Mg2SnGeO4 (Pm) by DFT (r2SCAN) (remark: doubtful: it includes the strain energy of another functional's geometry) → enthalpy of mixing ΔH_mix from the P21/m end members MgSnO2 and MgGeO2 19.11 meV/atom